WC gives a 2D form of Nb1 S4 V1 (-1% uniaxial strain along a shortest lattice vector) a calculated band gap of 0.00 eV.
DFT-PBE gives Cs1 Cu1 O2 (Cmcm) a calculated band gap of 0.99 eV.
vdW-DF2 gives Ag1 Au2 (Cmcm) (-1% biaxial strain in the (001) plane) a calculated band gap of 0.00 eV.
In the lab, TiAl (phase not stated) shows a band gap of 0 eV (metallic, no gap). SCAN gives TiAl (Pmmm) (Pmmm order) a calculated band gap of 0.00 eV.
HSE06@PBE gives H3 Lu1 O3 (P6₃) a calculated band gap of 5.80 eV.
DFT-HSE06 predicts that Cu1 O2 Sn1 (P4/nmm) has a calculated band gap of 0.00 eV.
rSCAN predicts that Ag1 H2 K1 O2 (Amm2) (at 6 GPa) has a calculated band gap of 0.43 eV.
HSE06@PBE gives BiYO2Te (I4mm) (+0.8% uniaxial strain along [100]) a calculated band gap of 1.49 eV.